DFT results

c-boron nitride, biaxially strained by -1% in the (111) plane by GGA-PBEsol => directional harmonic mean hole mass ⟨1/mh*⟩⁻¹ 0.532 m_e, modulus of rigidity (Hill average) 400.9 GPa, E_VRH 908.2 GPa, ΔE vs. the undeformed cell 4.073 meV/atom, average in-plane stress (tensile positive) -11.12 GPa [measured: unstrained BN (cubic (c-BN), F-43m): shear modulus 405 GPa; unstrained BN (cubic, F-43m): Young's modulus 846 GPa (298 K)]
zinc-blende GaSb (F-43m), at 2 GPa by GGA-PBEsol (remark: doubtful: the gap is so narrow that the bands may be inverted) => directional harmonic mean hole mass ⟨1/mh*⟩⁻¹ 0.042 m_e [measured: GaSb (sphalerite, F-43m) at ambient pressure: hole mass 0.39 m_e]
B2NP (P3m1) by GFN1-xTB (tight binding) => directional harmonic mean hole mass ⟨1/mh*⟩⁻¹ 0.366 m_e, modulus of rigidity (Hill average) 174.3 GPa, E_VRH 412.8 GPa, C11 435.3 GPa, C12 85.23 GPa
3C-SiC (F-43m), +0.5% biaxial strain in the (001) plane by GGA-PBE => directional harmonic mean hole mass ⟨1/mh*⟩⁻¹ 0.490 m_e, ΔE vs. the undeformed cell 0.630 meV/atom, average in-plane stress (tensile positive) 2.096 GPa [measured: unstrained SiC (3C, F-43m): hole mass 0.45 m_e]
potassium tetrabromopalladate (P4/mmm, no. 123), uniaxially strained by +1% along [001] by GGA-PBEsol (remark: doubtful) => directional harmonic mean hole mass ⟨1/mh*⟩⁻¹ 3.392 m_e
CuBr (P63mc) by GGA-PBEsol => directional harmonic mean hole mass ⟨1/mh*⟩⁻¹ 0.426 m_e, modulus of rigidity (Hill average) 12.77 GPa, E_VRH 35.52 GPa, C11 70.15 GPa, C12 46.87 GPa [measured: CuBr (F-43m): hole mass 1.4 m_e]
NaNCO (R3m, no. 160) by GGA-PBEsol => directional harmonic mean hole mass ⟨1/mh*⟩⁻¹ 2.444 m_e
KLiTe (P4/nmm, no. 129) by GGA-PBEsol (remark: doubtful) => directional harmonic mean hole mass ⟨1/mh*⟩⁻¹ 0.609 m_e